| Crystal | Case | Functional | Remark | Result |
|---|---|---|---|---|
| methylated amorphous SiO2 (a model of SiOCH), with 2.8 Si-CH3 and 1.4 OH per nm² | tris(acetylacetonato)ruthenium adsorbed on a full inhibitor layer of (dimethylamino)trimethylsilane (bound by SiMe3(NMe2) + H* → SiC3H9* + C2H7N; 0.7 per nm²), 1.45 nm² cell | transition-state theory on r2SCAN+rVV10 | not checked against measurements; crowded by its periodic images; one patch of a glass that a learned potential made; the slab may have a lower form; with estimated vibrations | Arrhenius activation energy for molecular desorption (250 °C) 1.00 eV; log10 of the frequency factor for molecular desorption in s⁻¹ at 250 °C 19.3; log10 of the rate coefficient for molecular desorption in s⁻¹ at 150 °C 7.3; log10 of the rate coefficient for molecular desorption in s⁻¹ at 250 °C 9.6; log10 of the rate coefficient for molecular desorption in s⁻¹ at 350 °C 11.2 |
| amorphous Si3N4 with 4.3 NH2 and 4.3 NH per nm² | 1,2-ethanedithiol adsorbed, 1.16 nm² cell | transition-state theory on HSE06-D3(BJ)//r2SCAN+rVV10 | not checked against measurements; one patch of a glass that a learned potential made; the slab has a lower form | Arrhenius activation energy for molecular desorption (250 °C) 0.81 eV; log10 of the rate coefficient for molecular desorption in s⁻¹ at 150 °C 6.8; log10 of the rate coefficient for molecular desorption in s⁻¹ at 250 °C 8.7; log10 of the rate coefficient for molecular desorption in s⁻¹ at 350 °C 9.9; log10 of the rate coefficient for molecular desorption in s⁻¹ at 450 °C 10.8 |
| bare W(110) surface | (cyclopentadienyl)tris(dimethylamido)hafnium adsorbed on a full inhibitor layer of iodoethane (bound by EtI → C2H4* + I* + ½ H2; 2.7 per nm²), less one molecule per cell,, 1.48 nm² cell | transition-state theory on r2SCAN+rVV10 | not checked against measurements; the inhibitors move aside, over an unknown barrier; the reference layer relaxed to a lower form; with estimated vibrations | Arrhenius activation energy for molecular desorption (250 °C) 1.41 eV; log10 of the frequency factor for molecular desorption in s⁻¹ at 250 °C 24.0; log10 of the rate coefficient for molecular desorption in s⁻¹ at 150 °C 7.2; log10 of the rate coefficient for molecular desorption in s⁻¹ at 250 °C 10.4; log10 of the rate coefficient for molecular desorption in s⁻¹ at 350 °C 12.6 |
| bare Ru(0001) surface | RuO4 adsorbed on a full inhibitor layer of acetylacetone (enol) (bound by Hacac → C5H7O2* + ½ H2; 2.5 per nm²), less one molecule per cell,, 1.57 nm² cell | transition-state theory on r2SCAN+rVV10 | not checked against measurements; with estimated vibrations | Arrhenius activation energy for molecular desorption (250 °C) 4.52 eV; log10 of the frequency factor for molecular desorption in s⁻¹ at 250 °C 17.7; log10 of the rate coefficient for molecular desorption in s⁻¹ at 150 °C -36.1; log10 of the rate coefficient for molecular desorption in s⁻¹ at 250 °C -25.8; log10 of the rate coefficient for molecular desorption in s⁻¹ at 350 °C -18.8 |
| amorphous Al₂O₃ surface with an OH density of 7.2 nm⁻² | SiCl4 adsorbed, 1.11 nm² cell | transition-state theory on r2SCAN+rVV10 | not checked against measurements; includes a surface proton's move; one patch of a glass that a learned potential made; the slab has a lower form | Arrhenius activation energy for molecular desorption (250 °C) 0.76 eV; log10 of the frequency factor for molecular desorption in s⁻¹ at 250 °C 16.9; log10 of the rate coefficient for molecular desorption in s⁻¹ at 150 °C 7.8; log10 of the rate coefficient for molecular desorption in s⁻¹ at 250 °C 9.6; log10 of the rate coefficient for molecular desorption in s⁻¹ at 350 °C 10.7; log10 of the rate coefficient for molecular desorption in s⁻¹ at 450 °C 11.6 |